Simulation summary

Nb2NiS6 in C2/m
functional: r2SCAN+rVV10
unscreened Drude plasma energy: 1.85 eV
smallest principal value of unscreened ħω_p: 0.23 eV
lowest plasmon energy ħω_pl: 21.52 eV
solar-weighted absorptance of an optically thick sample: 65 %
visible light transmission (VLT) through a 10 nm film: 40 %
spectral width of the indefinite-permittivity range: 0.24 eV

triclinic C22H30Cl4N8Pd in P-1, no. 2
functional: r2SCAN+rVV10 shifted to the HSE06 gap
direct absorption onset at α = 1 μm⁻¹: 4.68 eV
computed absorption onset energy minus bandgap: 1.02 eV
direct absorption onset at α = 10 μm⁻¹: 4.71 eV
direct absorption coefficient at 589 nm: 0.00 per μm
ideal PCE at 0.5 μm absorber thickness (direct transitions only): 0.0 %

tetragonal FrRbAu4P2 in I-4m2, no. 119
functional: r2SCAN+rVV10
formation enthalpy: -0.40 eV/atom

orthorhombic ruthenium tetraboride (RuB4) in Pmmn, no. 59
functional: r²SCAN
plasma energy ħω_p: 2.53 eV
rms electron group velocity at E_F: 6.15 ×10⁵ m/s
resistivity–mean free path product (ρλ): 49.9 ×10⁻¹⁶ Ω m²
lowest Drude plasma frequency: 1.77 eV
maximum plasma frequency: 3.53 eV
ρλ product along the best axis: 26.9 ×10⁻¹⁶ Ω m²

Na2AmO2(BO3) in Cmcm
functional: r²SCAN
electron band mass: 14.00 m0

PbMnNpO5 in P-1
functional: r2SCAN+U
formation enthalpy: -2.45 eV/atom

tetragonal TaRhIrAl in I-4m2, no. 119
functional: r²SCAN
absorptive part of the interband relative permittivity at 3 eV: 25
absorptive part of the interband relative permittivity at 5 eV: 15

orthorhombic Ca3La3Si4 in Amm2, no. 38
functional: r²SCAN
atomic volume: 27.4 Å³ per atom

monoclinic K2TlMoF6 in P2_1/c, no. 14
functional: r2SCAN+U
μ_0M_s: 0.19 T

VMo2NiP4 in P-3m1
functional: r²SCAN
net magnetization: 0.00 μ_B/atom

monoclinic KMn3FeO8 in Cm, no. 8
functional: HSE06
computed minimum vertical gap between the valence and conduction bands: 2.70 eV

V4Ru5Ir in C2/m
functional: r²SCAN
unscreened Drude plasma energy: 3.29 eV
smallest principal value of unscreened ħω_p: 2.33 eV
lowest plasmon energy ħω_pl: 10.82 eV
solar-weighted absorptance of an optically thick sample: 34 %
visible light transmission (VLT) through a 10 nm film: 7 %
spectral width of the indefinite-permittivity range: 0.00 eV